Calculated properties

At the r2SCAN level, CaMgO<sub>5</sub>Rh<sub>2</sub> (C2/m) shows a net magnetic moment μ of 0.00 μ_B/atom. At the r2SCAN level, AgAlSr (Pnnm) shows a net magnetic moment μ of 0.00 μ_B/atom. According to r2SCAN, Al<sub>3</sub>Cs<sub>3</sub>F<sub>18</sub>Li<sub>2</sub>Ti (R3m) has a net magnetic moment μ of 0.00 μ_B/atom. At the r2SCAN level, AgPt<sub>3</sub>Ti<sub>2</sub> (P4/mmm) (remark: the magnetic order is undecided) shows a net magnetic moment μ of 0.00 μ_B/atom. According to HSE06+D3, Br<sub>2</sub>Co<sub>2</sub>O<sub>5</sub>Sr<sub>3</sub> (C2) has a net magnetic moment μ of 0.00 μ_B/atom. At the r²SCAN+U level, BaCoInO<sub>4</sub> (Pc) shows a net magnetic moment μ of 0.00 μ_B/atom. At the r2SCAN level, NTa<sub>4</sub> (P2<sub>1</sub>/c) shows a net magnetic moment μ of 0.00 μ_B/atom. At the r2SCAN level, Au<sub>7</sub>BiCr (Amm2) shows a net magnetic moment μ of 0.00 μ_B/atom. According to r²SCAN+rVV10, Al<sub>2</sub>F<sub>8</sub>O<sub>2</sub> (C2) has a net magnetic moment μ of 0.00 μ_B/atom. According to r²SCAN+rVV10, Y4FeAs4O (P-4m2) has a net magnetic moment μ of 0.00 μ_B/atom. According to r2SCAN, Nb<sub>2</sub>SiSn<sub>2</sub>Zr<sub>3</sub> (P6<sub>3</sub>/mmc) has a net magnetic moment μ of 0.00 μ_B/atom. According to r2SCAN, B<sub>3</sub>NiTi<sub>2</sub> (Pmmm) has a net magnetic moment μ of 0.00 μ_B/atom. At the r2SCAN level, N<sub>2</sub>Np (Fm-3m) shows a net magnetic moment μ of 0.33 μ_B/atom. At the r²SCAN+U+rVV10 level, Co<sub>2</sub>F<sub>2</sub>MgO<sub>10</sub>Si<sub>4</sub> (P1) (remark: the magnetic order is undecided) shows a net magnetic moment μ of 0.32 μ_B/atom. According to r²SCAN+U, FeO<sub>5</sub>ScZn<sub>2</sub> (P6<sub>3</sub>/mmc) has a net magnetic moment μ of 0.00 μ_B/atom. At the r2SCAN level, Y2BeO4 (Pnma) shows a net magnetic moment μ of 0.00 μ_B/atom. At the r²SCAN+rVV10 level, BInS<sub>3</sub> (R-3) shows a net magnetic moment μ of 0.00 μ_B/atom. According to r2SCAN, spinel O<sub>4</sub>V<sub>3</sub> (remark: the magnetic order is undecided) has a net magnetic moment μ of 0.00 μ_B/atom. At the r2SCAN level, Mn<sub>2</sub>NbSb (I4/mmm) shows a net magnetic moment μ of 1.39 μ_B/atom. At the r²SCAN+rVV10 level, CoTe2 (R-3m) shows a net magnetic moment μ of 0.00 μ_B/atom. At the r²SCAN+rVV10 level, MgMn<sub>2</sub>Te<sub>3</sub> (P6<sub>3</sub>/mcm) shows a net magnetic moment μ of 0.00 μ_B/atom. According to r²SCAN+rVV10, GeS<sub>5</sub>V<sub>2</sub> (P-4m2) has a net magnetic moment μ of 0.00 μ_B/atom. According to r²SCAN+rVV10, ZnCr2ZrSe6 (P-3m1) (remark: the magnetic order is undecided) has a net magnetic moment μ of 0.60 μ_B/atom. At the r2SCAN level, MgTaO (C2/m) shows a net magnetic moment μ of 0.00 μ_B/atom. According to r2SCAN, AlInO<sub>3</sub> (P6<sub>3</sub>/mmc) has a net magnetic moment μ of 0.00 μ_B/atom. According to r²SCAN+U, Nb2VO5 (C2/m) has a net magnetic moment μ of 0.00 μ_B/atom. According to r²SCAN+U, BaLa<sub>2</sub>MnO<sub>6</sub> (Cm) (remark: the magnetic order is undecided) has a net magnetic moment μ of 0.30 μ_B/atom. At the r2SCAN level, Cu<sub>2</sub>O<sub>5</sub>Zr (I4/mcm) shows a net magnetic moment μ of 0.16 μ_B/atom. At the r2SCAN level, GeMgN<sub>5</sub>Sc<sub>3</sub> (P3m1) shows a net magnetic moment μ of 0.00 μ_B/atom. At the r2SCAN level, LiN<sub>4</sub>Ti<sub>2</sub>V (I-4m2) shows a net magnetic moment μ of 0.00 μ_B/atom. At the r²SCAN+rVV10 level, Li3As (P63/mmc) shows a net magnetic moment μ of 0.00 μ_B/atom. According to PBEsol, C<sub>4</sub>Co<sub>3</sub>FeLu<sub>4</sub> (P-4m2) has a net magnetic moment μ of 0.00 μ_B/atom.